When Ca5Sr3 in I4/mmm, No. 139 is calculated with PBE, the cell volume per atom is 46.7 A^3/atom.
We ran rSCAN on a (10-10)-oriented surface of stage-1 LiC6 (11.2 Å thick film) (remark: doubtful: it includes the strain energy of another functional's geometry) and found that its surface energy per unit area is 3.91 J/m^2.
We ran LAK on neutral V_O (next to 1 Ga and 3 In) in AlGaIn2O6 in P-6m2, No. 187 (30-atom supercell, referenced to the pure elements) (remark: doubtful: it includes the strain energy of another functional's geometry) and found that its formation energy E_f is 5.08 eV.
When a (11-20)-oriented surface of CuAl in R-3m, No. 166 (8.3 Å thick film) is calculated with LDA (remark: doubtful: it includes the strain energy of another functional's geometry), the surface energy per unit area is 1.42 J/m^2.
When WHf2TiO8 in C222 is calculated with r²SCAN (remark: doubtful: it includes the strain energy of another functional's geometry), the energy of mixing ΔE_mix (reference states: WTi3O8 and WHf3O8, both in space group C222) is -40.56 meV per atom.
We ran MACE-MPA-0 (machine-learned potential) on a (1 0 0)-oriented surface of titanium orthosilicate in Cmmm, No. 65 (15.6 Å thick film) and found that its surface energy per unit area is 0.62 J/m^2.
When GaAlN2 in P3m1 is calculated with PBE0@PBE, the calculated largest eigenvalue gap in the neighborhood of the Fermi level is 4.409 eV and the calculated gap between the highest occupied and lowest unoccupied levels is 4.409 eV.
When Ru2GeSi in P21, No. 4 is calculated with rSCAN (remark: doubtful: it includes the strain energy of another functional's geometry), the formation enthalpy is -0.44 eV atom⁻¹.